Ta4Se7S (#8) by PBE+D3(BJ) -> average distance between Ta and its 6 nearest neighbours 2.580 Å
TaZrN2 (#12) by r²SCAN -> average distance between Ta and its 6 nearest neighbours 2.219 Å